First-principles data

crystal; space group; functional; average volume per atom [A^3/atom]
Zr2Si2TeSe; P4mm; PBEsol; 19.5
VPt8; I4/mmm; HSE06; 14.8
VWMo₂Si₈; Cmm2, #35; PBEsol; 13.1
Cu₅Zn₆; Immm, #71; PBEsol; 12.8
Fe₃Co₃Ni; R3m, #160; r²SCAN; 11.3
Nb₂VS₆; Cm, #8; vdW-DF2; 21.1
Sn₄Cd₅PbSe₂Te₈; Amm2, #38; PET-OMAD-S (machine-learned potential); 28.3
SrPbSe₂; R3̄m, #166; r²SCAN; 30.4